First-principles data

According to DFT-PBEsol, Co4Cr3Ge2 (P-3m1) (remark: without LO-TO splitting) has a highest-frequency Γ mode without LO–TO splitting of 300 cm⁻¹.

According to DFT (r2SCAN), Li2NaAsBr6 (R-3) (remark: without LO-TO splitting) has a highest-frequency Γ mode without LO–TO splitting of 287 cm⁻¹.